DFT results

[PBE] hexagonal WZrC2 (P-6m2): density of states within about 0.4 eV of the Fermi level = 0.565 states/eV per atom
[PBEsol] hexagonal NbTa3Hf2N6 (P-6m2), Ti_Nb center, 1-in-4 replacement: density of states within about 0.4 eV of the Fermi level = 0.274 states/eV per atom
[PBE+D3(BJ)] trigonal ordered GeS0.5Se1.5 (P3m1), P_Se center (site 1 of 3), 1-in-12 replacement (remark: doubtful): density of states within about 0.4 eV of the Fermi level = 0.305 states/eV per atom
[PBEsol] SrScIr4 (F-43m), neutral Ir-on-Sc antisite, 24-atom cell: density of states within about 0.4 eV of the Fermi level = 0.898 states/eV per atom
[MS2] rhombohedral AlTi5SiC3 (R3m), neutral Al_Si center, 40-atom supercell: density of states within about 0.4 eV of the Fermi level = 0.312 states/eV per atom
[r²SCAN+SOC] ZrMoSe4 (P-6m2), P substituting for Se (next to 3 Zr), 1 in 16: density of states within about 0.4 eV of the Fermi level = 0.185 states/eV per atom
[LDA] AlB2-type MgB2, neutral O_i center, 24-atom supercell: density of states within about 0.4 eV of the Fermi level = 0.186 states/eV per atom
[PBE+D3(BJ)] orthorhombic ReMo3S8 (Pmm2), neutral V_S center (site 2 of 4), 24-atom supercell: density of states within about 0.4 eV of the Fermi level = 0.193 states/eV per atom
[PBEsol] trigonal Cu3Co4 (P3m1), Ni_Co center (site 8 of 8), dopant: Ni, 12.5%: density of states within about 0.4 eV of the Fermi level = 0.781 states/eV per atom, spin polarisation near the Fermi level = -49.44 %, net spin moment of the cell = 11.42 μB, largest spin moment on one atom = 1.647 μB
[PBE] Si7C6Ge (Imm2), In substituting for Si (site 3 of 4), 14.3% In: density of states within about 0.4 eV of the Fermi level = 0.078 states/eV per atom
[rev-vdW-DF2] orthorhombic NbTiB2 (Amm2), neutral V_B center (site 2 of 2), 28-atom supercell: density of states within about 0.4 eV of the Fermi level = 0.479 states/eV per atom
[PBEsol] hexagonal ordered W0.5Mo0.5N (P63/mmc), C_N center, 1-in-16 replacement: density of states within about 0.4 eV of the Fermi level = 0.369 states/eV per atom